Crystal, Symmetry, Theory, Remark, Result
Sn3GeS4, Pm, r²SCAN and r²SCAN+rVV10, signs depend on the cell's orientation, ions' part of the Pockels coefficient (r33) -2.81 pm/V; ions' part of the Pockels coefficient (r62) -0.08 pm/V; ions' part of the Pockels coefficient (r13) -0.92 pm/V; ions' part of the Pockels coefficient (r23) -0.60 pm/V; ions' part of the Pockels coefficient (r11) 1.68 pm/V; ions' part of the Pockels coefficient (r51) -0.56 pm/V
rhombohedral B₂BaO₇Sc₂, R32, r2SCAN, signs depend on the cell's orientation, ions' part of the Pockels coefficient (r11) -1.15 pm/V; ions' part of the Pockels coefficient (r41) -0.03 pm/V
tetragonal Al₂SSi, I-42d, r2SCAN, signs depend on the cell's orientation, ions' part of the Pockels coefficient (r63) 0.10 pm/V; ions' part of the Pockels coefficient (r41) -0.20 pm/V
monoclinic CaMg₃O₁₂Si₄, C2, r2SCAN, signs depend on the cell's orientation, ions' part of the Pockels coefficient (r22) 0.57 pm/V; ions' part of the Pockels coefficient (r12) 0.40 pm/V; ions' part of the Pockels coefficient (r61) 0.21 pm/V; ions' part of the Pockels coefficient (r32) -0.17 pm/V; ions' part of the Pockels coefficient (r43) -0.13 pm/V; ions' part of the Pockels coefficient (r63) -0.13 pm/V
tetragonal BiOSbSr₄, I4mm, r²SCAN and r²SCAN+rVV10, signs depend on the cell's orientation, ions' part of the Pockels coefficient (r13) 1.52 pm/V; ions' part of the Pockels coefficient (r51) 0.87 pm/V; ions' part of the Pockels coefficient (r33) -0.34 pm/V
rhombohedral Bi₂MgO₆Ti, R3, r2SCAN, signs depend on the cell's orientation, ions' part of the Pockels coefficient (r33) 10.6 pm/V; ions' part of the Pockels coefficient (r13) 7.13 pm/V; ions' part of the Pockels coefficient (r51) 4.65 pm/V; ions' part of the Pockels coefficient (r11) 4.13 pm/V; ions' part of the Pockels coefficient (r41) 3.73 pm/V; ions' part of the Pockels coefficient (r22) 3.11 pm/V
tetragonal Ga₂S₄Zn, P-42m, r2SCAN, signs depend on the cell's orientation, ions' part of the Pockels coefficient (r41) -0.28 pm/V; ions' part of the Pockels coefficient (r63) -0.22 pm/V
Ba3ZnTiWO9, P63mc, r2SCAN, signs depend on the cell's orientation, ions' part of the Pockels coefficient (r33) 1.55 pm/V; ions' part of the Pockels coefficient (r51) -0.20 pm/V; ions' part of the Pockels coefficient (r13) 0.09 pm/V
Rb2S3, Cmc21, r²SCAN and r²SCAN+rVV10, signs depend on the cell's orientation, ions' part of the Pockels coefficient (r33) -0.03 pm/V; ions' part of the Pockels coefficient (r51) 0.51 pm/V; ions' part of the Pockels coefficient (r13) 0.31 pm/V; ions' part of the Pockels coefficient (r42) 0.52 pm/V; ions' part of the Pockels coefficient (r23) 0.09 pm/V
defect chalcopyrite In₂Te₄Zn, -, r²SCAN and r²SCAN+rVV10, signs depend on the cell's orientation, ions' part of the Pockels coefficient (r63) 0.84 pm/V; ions' part of the Pockels coefficient (r41) 0.22 pm/V; ions' part of the Pockels coefficient (r51) 0.35 pm/V; ions' part of the Pockels coefficient (r13) 0.17 pm/V
monoclinic B₃LiS₆Sr, Cc, r2SCAN, signs depend on the cell's orientation, ions' part of the Pockels coefficient (r62) -0.39 pm/V; ions' part of the Pockels coefficient (r51) -0.70 pm/V; ions' part of the Pockels coefficient (r21) -0.12 pm/V; ions' part of the Pockels coefficient (r11) 0.09 pm/V; ions' part of the Pockels coefficient (r31) -0.67 pm/V; ions' part of the Pockels coefficient (r42) 0.16 pm/V
monoclinic Mg₂MoO₇Se, P2₁, r2SCAN, signs depend on the cell's orientation, ions' part of the Pockels coefficient (r52) -0.96 pm/V; ions' part of the Pockels coefficient (r12) -0.59 pm/V; ions' part of the Pockels coefficient (r32) -0.78 pm/V; ions' part of the Pockels coefficient (r61) -0.50 pm/V; ions' part of the Pockels coefficient (r41) -0.60 pm/V; ions' part of the Pockels coefficient (r63) -0.45 pm/V
monoclinic Bi₁₀Mo₃O₂₄, C2, r2SCAN, signs depend on the cell's orientation, ions' part of the Pockels coefficient (r22) 1.90 pm/V; ions' part of the Pockels coefficient (r43) -0.89 pm/V; ions' part of the Pockels coefficient (r12) 0.99 pm/V; ions' part of the Pockels coefficient (r63) -0.96 pm/V; ions' part of the Pockels coefficient (r61) 0.64 pm/V; ions' part of the Pockels coefficient (r52) -0.54 pm/V
Ag2ZnSiS4, Pmn21, r2SCAN, signs depend on the cell's orientation, ions' part of the Pockels coefficient (r33) -1.14 pm/V; ions' part of the Pockels coefficient (r23) 0.90 pm/V; ions' part of the Pockels coefficient (r42) 0.56 pm/V; ions' part of the Pockels coefficient (r51) 1.02 pm/V; ions' part of the Pockels coefficient (r13) 0.47 pm/V
KZn(CO3)F, P-6c2, r2SCAN, signs depend on the cell's orientation, ions' part of the Pockels coefficient (r22) -0.39 pm/V
ekanite (Ca₂O₂₀Si₈Th), -, r2SCAN, signs depend on the cell's orientation, ions' part of the Pockels coefficient (r41) 0.25 pm/V
gugiaite (BeCa₂O₇Si₂), -, r2SCAN, signs depend on the cell's orientation, ions' part of the Pockels coefficient (r41) 0.01 pm/V; ions' part of the Pockels coefficient (r63) -0.04 pm/V
tetragonal ordered Hf₀.₅Zr₀.₅O₂, I4₁md, r2SCAN, signs depend on the cell's orientation, ions' part of the Pockels coefficient (r13) 0.03 pm/V; ions' part of the Pockels coefficient (r51) 0.00 pm/V; ions' part of the Pockels coefficient (r33) -0.02 pm/V
orthorhombic BaBe₂O₇Si₂, Pmn2₁, r2SCAN, signs depend on the cell's orientation, ions' part of the Pockels coefficient (r23) 0.59 pm/V; ions' part of the Pockels coefficient (r42) 0.49 pm/V; ions' part of the Pockels coefficient (r13) 0.43 pm/V; ions' part of the Pockels coefficient (r33) 0.10 pm/V; ions' part of the Pockels coefficient (r51) 0.05 pm/V
wurtzite MgSe, P6₃mc, r²SCAN and r²SCAN+rVV10, signs depend on the cell's orientation, ions' part of the Pockels coefficient (r33) 1.31 pm/V; ions' part of the Pockels coefficient (r13) -0.48 pm/V; ions' part of the Pockels coefficient (r51) -0.41 pm/V
rhombohedral InS, R3m, r²SCAN and r²SCAN+rVV10, signs depend on the cell's orientation, ions' part of the Pockels coefficient (r22) -0.12 pm/V; ions' part of the Pockels coefficient (r33) -0.11 pm/V; ions' part of the Pockels coefficient (r51) 0.17 pm/V; ions' part of the Pockels coefficient (r13) 0.04 pm/V
trigonal AlAsSSi, P3m1, r²SCAN and r²SCAN+rVV10, signs depend on the cell's orientation, ions' part of the Pockels coefficient (r33) -0.40 pm/V; ions' part of the Pockels coefficient (r51) -0.15 pm/V; ions' part of the Pockels coefficient (r22) 0.00 pm/V; ions' part of the Pockels coefficient (r13) -0.11 pm/V
tetragonal In₂S₃, I4₁md, r²SCAN and r²SCAN+rVV10, signs depend on the cell's orientation, ions' part of the Pockels coefficient (r33) -0.70 pm/V; ions' part of the Pockels coefficient (r51) -1.15 pm/V; ions' part of the Pockels coefficient (r13) -0.09 pm/V
tetragonal AgAlS₄Si, I-4, r2SCAN, signs depend on the cell's orientation, ions' part of the Pockels coefficient (r41) 1.33 pm/V; ions' part of the Pockels coefficient (r63) 0.73 pm/V; ions' part of the Pockels coefficient (r13) 0.39 pm/V; ions' part of the Pockels coefficient (r51) 0.65 pm/V